Formula, Symmetry, Case, Theory, Remark, Result, observed
La2PdSi3, C2, -, r2SCAN, -, lattice constant a 6.025 Å; lattice constant b 14.48 Å; lattice constant c 4.170 Å; density 5.924 g/cm³; mean distance to the nearest neighbour 2.663 Å; mean distance from Pd to its 3 nearest neighbours 2.461 Å, -
GaGe2Sb, I-42d, -, r2SCAN+SOC, -, density of states within about 0.2 eV of the Fermi level 0.011 states/eV per atom, -
BaSc2Y, P4/mmm, -, LDA, -, density of states within about 0.2 eV of the Fermi level 2.333 states/eV per atom; mean Fermi velocity 1.610 10⁵ m/s, -
Al2B4As3Sb3, P3m1, -, r2SCAN+SOC, -, volume 19.0 Å³/atom, -
1T-PdSe2, -, under 5 GPa, PET-MAD-S 1.6 (machine-learned potential), -, lowest optical phonon at the zone centre (negative if imaginary) 124.6 cm⁻¹, -
V6AlGa, Pm-3, -, MACE-MPA-0 (machine-learned potential), -, volume 13.7 Å³/atom, -
Hf2Ge, I4/mcm, -, HISS+SOC, -, volume 19.1 Å³/atom, -
Al2NP, P3m1, -1% (0001) biaxial strain, r2SCANh, -, computed band gap 0.61 eV, -
SrMg5Sb4, P-3m1, -, rMS-RPBEl, -, energy of formation -0.56 eV/atom, -
RuGa2, P4/mmm, -, HISS, -, computed band gap 0.00 eV, RuGa2 (Fddd): band gap 0.42 eV
D022-Mn3Ga, -, uniaxial strain ∥ [001]: +2%, optB88-vdW, -, net moment 0.45 μB/atom, "unstrained Mn3Ga (tetragonal D0_22, I4/mmm): saturation moment per atom 0.25 μB (approximate value)"
Cs2RbSbF6, Fm-3m, -, r2SCAN, without LO-TO splitting, top optical phonon 461 cm-1, -